With rev-vdW-DF2, we obtain for the reaction Al(CH3)2* + CuI* → Al(CH3)2I* + Cu* on Cu(111) (remark: the saddle is only one stage's, and another may be higher; DFT didn't follow the whole path) a Cu–I distance in the transition state, breaking bond of 3.54 Å, a d(Al–I) at the transition state for the incipient bond of 2.96 Å, a ν‡ (magnitude of the imaginary frequency, fixed slab) of 21 1/cm, a q<sub>Bader</sub>(ads) at the TS of 0.19 e and a ZPE correction to the forward barrier of 0.01 eV.

Calculations on the surface step AlCl3* + CuI* → AlCl3I* + Cu* on the aluminum-terminated (001) face of θ-CuAl2 with rev-vdW-DF2 yield a Cu–I distance in the transition state, breaking bond of 3.31 Å, a d(Al–I) at the transition state for the incipient bond of 3.09 Å, a ν‡ (magnitude of the imaginary frequency, fixed slab) of 17 1/cm, a q<sub>Bader</sub>(ads) at the TS of -2.53 e and a ZPE correction to the forward barrier of 0.00 eV.